Computed values

At the DFT-r2SCAN level, MnP-type platinum monosilicide (biaxially strained by -1.2% in the (001) plane) (remark: doubtful: the k-mesh, or the interpolation on it, may be too coarse) shows an electronic DOS in a window of about ±0.2 eV centered on the Fermi energy of 0.213 states/eV per atom.
According to DFT-PBEsol, BaFe2LaO6 (Fm-3m) has an electronic DOS in a window of about ±0.2 eV centered on the Fermi energy of 0.338 states/eV per atom, a degree of spin polarisation around EF of -45.90 % and a highest spin moment of any atom of 2.751 μ_B.
At the DFT-PBEsol level, PtRh (R-3m) (biaxially strained by -1.6% in the (0001) plane) shows an electronic DOS in a window of about ±0.2 eV centered on the Fermi energy of 1.649 states/eV per atom, a mean Fermi velocity ⟨vF⟩ of 4.400 10⁵ m/s and a mean biaxial stress (tension positive) of -8.838 GPa.
According to DFT-PBEsol, Al2CGeMg (P3m1) (P = 1.5 GPa) has an electronic DOS in a window of about ±0.2 eV centered on the Fermi energy of 0.203 states/eV per atom.
According to DFT (LDA), hcp scandium (P63/mmc) has an electronic DOS in a window of about ±0.2 eV centered on the Fermi energy of 1.863 states/eV per atom.
At the DFT-PBEsol level, ilmenite CoMnO3 (biaxially strained by +0.8% in the (0001) plane) (remark: not the ground state) shows an electronic DOS in a window of about ±0.2 eV centered on the Fermi energy of 0.796 states/eV per atom, a degree of spin polarisation around EF of -53.89 %, a highest spin moment of any atom of 2.764 μ_B, a total energy per atom referenced to zero strain of 1.005 meV atom⁻¹ and a mean biaxial stress (tension positive) of 2.480 GPa.
According to DFT-r2SCAN, Hf2Se4Te2Zr (P3m1) (biaxially strained by +2% in the (0001) plane) has an electronic DOS in a window of about ±0.2 eV centered on the Fermi energy of 0.188 states/eV per atom.
At the DFT-PBE level, AlCu (P-6m2) (-2.25% axial strain along [0001] at fixed cross-section) shows an electronic DOS in a window of about ±0.2 eV centered on the Fermi energy of 0.245 states/eV per atom, a mean Fermi velocity ⟨vF⟩ of 8.547 10⁵ m/s, a total energy per atom referenced to zero strain of 5.661 meV atom⁻¹ and a uniaxial stress σ (positive in tension) of -5.864 GPa.